Simulation summary

cyclo[C(CH$_2$CH$_3$)(SiCl)CHCHCHCH]* → EtCp* + SiCl* on Ni/Si-terminated NiSi(111); harmonic transition-state theory on r²SCAN+rVV10//rev-vdW-DF2 (remark: the same calculation in rev-vdW-DF2 missed its lab check on barriers; the surface itself rearranges); log10 of the rate constant of the forward reaction in s⁻¹ at 200 °C 6.2; log10 of the rate constant of the forward reaction in s⁻¹ at 300 °C 7.5; log10 of the rate constant of the forward reaction in s⁻¹ at 400 °C 8.4
scission of surface-bound Al(CH$_3$)$_2$ into surface-bound Al(CH$_3$) and CH$_3$ on Mo(111); harmonic transition-state theory on r²SCAN+rVV10//rev-vdW-DF2 (remark: the same calculation in rev-vdW-DF2 missed its lab check on barriers); log10 of the rate constant of the forward reaction in s⁻¹ at 200 °C 8.8; log10 of the rate constant of the forward reaction in s⁻¹ at 300 °C 9.4; log10 of the rate constant of the forward reaction in s⁻¹ at 400 °C 9.9; log10 of the reverse rate constant in s⁻¹ at 300 °C, per site at unit coverages 8.3
cyclo[CH(SiCl$_2$)CHCHCHCH]* decomposition to adsorbed cyclopentadienyl and SiCl$_2$* over Ni-terminated δ-Ni$_2$Si(100) (indexed with b < a < c); harmonic transition-state theory on optB88-vdW//rev-vdW-DF2 (remark: the same calculation in rev-vdW-DF2 missed its lab check on barriers); log10 of the rate constant of the forward reaction in s⁻¹ at 200 °C 1.5; log10 of the rate constant of the forward reaction in s⁻¹ at 300 °C 3.8; log10 of the rate constant of the forward reaction in s⁻¹ at 400 °C 5.4; log10 of the reverse rate constant in s⁻¹ at 300 °C, per site at unit coverages 5.2
Langmuir–Hinshelwood step cyclo[C(CC)CHCHC(CH)CHCH](a) + O(a) → cyclo[C(C)CHCHC(CC)CHCH](a) + OH(a) over Ru(0001); harmonic transition-state theory on RPBE//rev-vdW-DF2; log10 of the forward rate coefficient in s⁻¹ per surface site at 200 °C, for unit coverages of the reactants -1.4; log10 of the forward rate coefficient in s⁻¹ per surface site at 300 °C, for unit coverages of the reactants 1.2; log10 of the forward rate coefficient in s⁻¹ per surface site at 400 °C, for unit coverages of the reactants 3.0; log10 of the reverse rate constant in s⁻¹ at 300 °C, per site at unit coverages 5.1
surface decomposition of SiBr$_3$I* to SiBr$_2$I* + Br* on the Si termination of TiSi$_2$(111) in the C54 phase; harmonic transition-state theory on rev-vdW-DF2 (remark: this method missed its lab check on barriers); log10 of the rate constant of the forward reaction in s⁻¹ at 200 °C 9.2; log10 of the rate constant of the forward reaction in s⁻¹ at 300 °C 9.8; log10 of the rate constant of the forward reaction in s⁻¹ at 400 °C 10.2; log10 of the reverse rate constant in s⁻¹ at 300 °C, per site at unit coverages -0.6; log10 of the reaction probability per gas-surface collision at 300 °C -3.0
scission of surface-bound CH$_3$N(C)CH into surface-bound CH$_3$NC and CH on W(110); harmonic transition-state theory on r²SCAN+rVV10//rev-vdW-DF2 (remark: the same calculation in rev-vdW-DF2 missed its lab check on barriers); log10 of the rate constant of the forward reaction in s⁻¹ at 200 °C 8.5; log10 of the rate constant of the forward reaction in s⁻¹ at 300 °C 9.4; log10 of the rate constant of the forward reaction in s⁻¹ at 400 °C 10.0; log10 of the reverse rate constant in s⁻¹ at 300 °C, per site at unit coverages -7.3
F loss from adsorbed Mo(NH$_3$)F to give Mo(NH$_3$)* and F* on β-Mo$_2$N(001) with Mo/N termination; harmonic transition-state theory on rev-vdW-DF2 (remark: this method missed its lab check on barriers); log10 of the rate constant of the forward reaction in s⁻¹ at 200 °C 6.9; log10 of the rate constant of the forward reaction in s⁻¹ at 300 °C 7.8; log10 of the rate constant of the forward reaction in s⁻¹ at 400 °C 8.5
CH$_3$CO(ads) → CH$_2$CO(ads) + H(ads) on the Ir(111) surface; harmonic transition-state theory on rev-vdW-DF2 (remark: this method missed its lab check on barriers); log10 of the rate constant of the forward reaction in s⁻¹ at 200 °C 3.2; log10 of the rate constant of the forward reaction in s⁻¹ at 300 °C 4.7; log10 of the rate constant of the forward reaction in s⁻¹ at 400 °C 5.8; log10 of the reverse rate constant in s⁻¹ at 300 °C, per site at unit coverages 6.7
loss of one O atom from adsorbed OSiO to the surface, forming SiO* and O*, on Si-terminated NiSi$_2$(111); harmonic transition-state theory on r²SCAN+rVV10//rev-vdW-DF2 (remark: the same calculation in rev-vdW-DF2 missed its lab check on barriers); log10 of the rate constant of the forward reaction in s⁻¹ at 200 °C -10.1; log10 of the rate constant of the forward reaction in s⁻¹ at 300 °C -5.9; log10 of the rate constant of the forward reaction in s⁻¹ at 400 °C -2.9; log10 of the reverse rate constant in s⁻¹ at 300 °C, per site at unit coverages 7.3
CH$_2$C(O)CHNCH$_2$O(ads) → CH$_2$C(O)CHNCHO(ads) + H(ads) on the Cu(111) surface; harmonic transition-state theory on r²SCAN+rVV10//rev-vdW-DF2 (remark: the same calculation in rev-vdW-DF2 missed its lab check on barriers); log10 of the rate constant of the forward reaction in s⁻¹ at 200 °C 5.1; log10 of the rate constant of the forward reaction in s⁻¹ at 300 °C 6.4; log10 of the rate constant of the forward reaction in s⁻¹ at 400 °C 7.4; log10 of the reverse rate constant in s⁻¹ at 300 °C, per site at unit coverages 3.5
CH$_3$NC(ads) → CH$_2$NC(ads) + H(ads) on the Co(0001) surface; harmonic transition-state theory on rev-vdW-DF2 (remark: this method missed its lab check on barriers); log10 of the rate constant of the forward reaction in s⁻¹ at 200 °C 2.4; log10 of the rate constant of the forward reaction in s⁻¹ at 300 °C 4.0; log10 of the rate constant of the forward reaction in s⁻¹ at 400 °C 5.1; log10 of the reverse rate constant in s⁻¹ at 300 °C, per site at unit coverages 7.3
CHCHCH* dissociation to CHCHC* + H* on the HfN(100) surface exposing both Hf and N; harmonic transition-state theory on rev-vdW-DF2 (remark: this method missed its lab check on barriers; the program warned about an electronic state; a much lower path may exist); log10 of the rate constant of the forward reaction in s⁻¹ at 200 °C -1.9; log10 of the rate constant of the forward reaction in s⁻¹ at 300 °C 0.7; log10 of the rate constant of the forward reaction in s⁻¹ at 400 °C 2.5; log10 of the reverse rate constant in s⁻¹ at 300 °C, per site at unit coverages 4.9
the reaction Rh(Me-amd)(CO)2* → Rh(CO)2* + Me-amd* on Si-terminated MnP-type RhSi(011) (axes b < a < c), Me-amd: N,N'-dimethylacetamidinate; harmonic transition-state theory on RPBE//rev-vdW-DF2 (remark: no saddle, as the path falls straight to the products); log10 of the rate constant of the forward reaction in s⁻¹ at 200 °C 11.3; log10 of the rate constant of the forward reaction in s⁻¹ at 300 °C 11.5; log10 of the rate constant of the forward reaction in s⁻¹ at 400 °C 11.7; log10 of the reaction probability per gas-surface collision at 300 °C 0.0
dissociation of adsorbed AlH(CH$_3$)$_2$Br into adsorbed Al(CH$_3$)$_2$Br and an adsorbed H atom on Al-terminated γ-TiAl(110); harmonic transition-state theory on r²SCAN+rVV10//rev-vdW-DF2 (remark: the same calculation in rev-vdW-DF2 missed its lab check on barriers; a bond is so stretched that an adsorbate may be little more than its pieces; the saddle has no imaginary mode on a rigid slab; the slab's lower magnetic state isn't used); log10 of the rate constant of the forward reaction in s⁻¹ at 200 °C 12.1; log10 of the rate constant of the forward reaction in s⁻¹ at 300 °C 12.1; log10 of the rate constant of the forward reaction in s⁻¹ at 400 °C 12.1
reaction TiF$_4$* + AlI$_3$* → AlFI$_3$* + TiF$_3$* on the Al-terminated Al$_3$Ti(110) surface; harmonic transition-state theory on r²SCAN+rVV10//rev-vdW-DF2 (remark: the same calculation in rev-vdW-DF2 missed its lab check on barriers; only an estimate, as no saddle converged; further bonds break past the saddle); log10 of the forward rate coefficient in s⁻¹ per surface site at 200 °C, for unit coverages of the reactants -14.2; log10 of the forward rate coefficient in s⁻¹ per surface site at 300 °C, for unit coverages of the reactants -9.4; log10 of the forward rate coefficient in s⁻¹ per surface site at 400 °C, for unit coverages of the reactants -6.0
HN(CH$_3$)$_2$* → N(CH$_3$)$_2$* + H* on the Si-terminated tetragonal MoSi$_2$(112) surface; harmonic transition-state theory on RPBE//rev-vdW-DF2; log10 of the rate constant of the forward reaction in s⁻¹ at 200 °C 4.0; log10 of the rate constant of the forward reaction in s⁻¹ at 300 °C 5.6; log10 of the rate constant of the forward reaction in s⁻¹ at 400 °C 6.7; log10 of the reverse rate constant in s⁻¹ at 300 °C, per site at unit coverages -0.3; log10 of the reaction probability per gas-surface collision at 300 °C -6.2